KNaTa2O6 (#225), Pb substituting for Na (Pb_Na), 1 of 4 replaced by DFT (r2SCAN) → lattice constant a 7.962 Å, mean distance from the doped site to its 12 nearest neighbours 2.803 Å, change in volume per atom 1.014 %
Fe3Al (#225), Ag substituting for Al (Ag_Al), 12.5% Ag substitution by DFT (PBEsol) → lattice constant a 5.688 Å, mean distance from the doped site to its 8 nearest neighbours 2.520 Å, change in volume per atom 1.420 %
6R-TaSe2 by r²SCAN+D3(BJ) → lattice constant a 3.466 Å, lattice constant c 37.86 Å; vs experiment: a = 3.46 Å (6R)
V3Mn2Al2 (#166) by DFT (r2SCAN) (remark: doubtful) → lattice constant a 4.222 Å, lattice constant c 18.35 Å